Simulation summary

parallel bilayer of Bi2Se3 with its upper layer shifted 1/6 of the cell's long diagonal from AbCaB BcAbC stacking, sites lettered from the bottom, anions in capitals, AbCaB CaBcA is at 1/3 by r²SCAN+rVV10 (remark: not checked against measurements) -> energy relative to AbCaB CaBcA stacking 77.50 meV per unit cell, interlayer gap Δz between the interfacial atomic planes 3.376 angstrom
parallel bilayer of Bi2Te3 in AbCaB BcAbC stacking, sites lettered from the bottom, anions in capitals by rev-vdW-DF2 (remark: not checked against measurements; sensitive to the choice of valence shells) -> energy relative to AbCaB CaBcA stacking 166.86 meV per unit cell, interlayer gap Δz between the interfacial atomic planes 3.852 angstrom